DFT results

With SG4, we obtain for Ni₂Mo₂AgCu₃ in P4mm, #99 a density of states within about 0.2 eV of the Fermi energy of 0.726 states/eV per atom.
Calculations on NiZn₇ in Fm-3m, #225 ((111) biaxial strain, ε = -3.6%) with LDA yield a density of states within about 0.2 eV of the Fermi energy of 0.294 states/eV per atom.
With LDA, we obtain for Ba3Ga2Ge2 in Immm (-2.4% biaxial strain in the (001) plane) a density of states within about 0.2 eV of the Fermi energy of 0.427 states/eV per atom.
Calculations on Mg₂Ni₂Si₃ in C2/m, #12 with HSE06 yield a density of states within about 0.2 eV of the Fermi energy of 0.222 states/eV per atom.
Calculations on BaSr₂Ca₃ in P4/mmm, #123 ((100) biaxial strain, ε = -1%) with r2SCAN+D3(BJ) yield a density of states within about 0.2 eV of the Fermi energy of 1.370 states/eV per atom, a strain energy of -0.234 meV/atom and a direction-averaged in-plane stress σ_ip (positive for tension) of -0.007 GPa.
Calculations on HfZr₄N₅ in I4/mmm, #139 ((001) biaxial strain, ε = -2.4%) with EV93 yield a density of states within about 0.2 eV of the Fermi energy of 0.306 states/eV per atom.
With LDA, we obtain for KAg₃F₆ in Cmmm, #65 a density of states within about 0.2 eV of the Fermi energy of 0.442 states/eV per atom.
With LDA, we obtain for 3R-Ta₂CS₂ (+3% biaxial strain parallel to (0001), zero out-of-plane strain) a density of states within about 0.2 eV of the Fermi energy of 0.303 states/eV per atom.
With PBEsol, we obtain for CrPtAl in P6₃/mmc, #194 (remark: not the ground state) a density of states within about 0.2 eV of the Fermi energy of 0.674 states/eV per atom, a spin polarization ratio near the Fermi energy of 12.40 %, a shear modulus (VRH average) of 52.75 GPa, a VRH Young's modulus of 140.7 GPa, a single-crystal elastic constant C11 of 306.3 GPa and a single-crystal elastic constant C12 of 161.1 GPa.
Calculations on PdNi3B2 in Fmm2 (+1% uniaxial strain along [100]) with r2SCAN yield a density of states within about 0.2 eV of the Fermi energy of 0.540 states/eV per atom, a strain energy of 0.657 meV/atom and a uniaxial tensile stress (negative in compression) of 2.462 GPa.
Calculations on YbNiIn₂ in Cmcm, #63 with PBEsol yield a density of states within about 0.2 eV of the Fermi energy of 2.178 states/eV per atom.
Calculations on Sc₄RhAu₂Ga in R-3m, #166 (3 GPa) with PBEsol yield a density of states within about 0.2 eV of the Fermi energy of 0.647 states/eV per atom.
With MS0, we obtain for URhIn in P-62m, #189 ((0001) biaxial strain, ε = +1.5%) a density of states within about 0.2 eV of the Fermi energy of 1.440 states/eV per atom, a spin polarization ratio near the Fermi energy of 44.24 % and a maximum spin magnetic moment on a single atom of 1.874 μ_B.
With PBEsol, we obtain for Mg3Y4Co2 in P2/m (+0.75% uniaxial strain along [100]) a density of states within about 0.2 eV of the Fermi energy of 0.888 states/eV per atom, a strain energy of 0.063 meV/atom and a uniaxial tensile stress (negative in compression) of 0.210 GPa.
With LDA+U, we obtain for Cs2UI6 in Fm-3m (remark: doubtful) a density of states within about 0.2 eV of the Fermi energy of 0.911 states/eV per atom and a spin polarization ratio near the Fermi energy of 100 %.
With r2SCAN, we obtain for Cr₂GeN in P6₃/mmc, #194 (with the lattice vectors of Ti₂GeN) a density of states within about 0.2 eV of the Fermi energy of 0.441 states/eV per atom, a spin polarization ratio near the Fermi energy of 14.38 % and a maximum spin magnetic moment on a single atom of 2.929 μ_B.